Simulation summary

Task: estimate the GAM result for D019 GaFe3.
Answer: net magnetic moment 1.94 μB/atom

Task: estimate the rSCAN result for Au3Mn2 in I4/mmm ((001)-plane biaxial strain: +1%).
Answer: net magnetic moment 1.72 μB/atom

Task: estimate the HISS result for rock-salt BiU.
Answer: net magnetic moment 1.50 μB/atom

Task: estimate the LDA+U result for Sr2CoN2O8 in C2/m (at 8 GPa).
Answer: net magnetic moment 0.23 μB/atom

Task: estimate the DFT-LDA result for Ni7V in Fm-3m ((001)-plane biaxial strain: +3%).
Answer: net magnetic moment 0.12 μB/atom

Task: estimate the WC result for NiCs2Br5 in P4/mmm.
Answer: net magnetic moment 0.00 μB/atom

Task: estimate the rSCAN result for NiCo3Fe4B4 in Amm2.
Answer: net magnetic moment 1.13 μB/atom

Task: estimate the OFR2 result for CeSF in P4/nmm.
Answer: net magnetic moment 0.32 μB/atom

Task: estimate the HSE12 result for USb2 in P4/nmm (remark: not the ground state).
Answer: net magnetic moment 0.68 μB/atom

Q: What does BLYP give for Pt3Fe2Mo in P4/mmm (-2.4% (001) biaxial strain, out-of-plane dimension fixed)?
A: The net magnetic moment is 1.04 μB/atom.

Task: estimate the r2SCAN+rVV10 result for NiMnSrGe2 in F222 (F222 configuration).
Answer: net magnetic moment 0.74 μB/atom

Task: estimate the r2SCAN-L result for VAg3 in I4/mmm (remark: not the ground state).
Answer: net magnetic moment 0.72 μB/atom